Al1 In1 O6 Sn1 Sr1 in R3 by LDA (remark: doubtful) => hole eff. mass (directional harmonic avg.) 2.485 mₑ
Cd2 Mg2 S1 Se1 Te2 in Amm2 by HSE => computed E_gap 1.99 eV
BaPb2Te3 in P-3m1 by r²SCAN => hole eff. mass (directional harmonic avg.) 0.324 mₑ
Mg1 Si1 Zn1 in F-43m by GAM => single-crystal elastic constant C44 42.67 GPa, isotropically averaged Drude plasma energy 4.031 eV, direction-averaged ρλ 24.20 10⁻¹⁶ Ω m², Poisson's ratio (Voigt–Reuss–Hill average) 0.303, aggregate compressional wave velocity V_P 5.378 km s⁻¹, S-wave velocity of the polycrystalline material 2.859 km s⁻¹